Computed values

amorphous InGaZnO4 (cooled at 3 K/ps), Ga atom (with a share of the trapped electrons; neighbours O at 1.85, 1.89 and 1.91 Å; nearest metal Ga at 2.57 Å; 1.72 Å from the defect) at an O vacancy (charge 0; the missing O was bonded to 1 In and 2 Ga; nearest metals Ga at 1.5 Å, Ga at 1.7 Å, In at 2.4 Å, In at 3.2 Å and Ga at 3.6 Å); LAK on r2SCAN geometries (remark: such values missed their lab check; a learned potential made the glass); NQCC C_Q for Ga-71: 15.9 MHz; η_Q: 0.27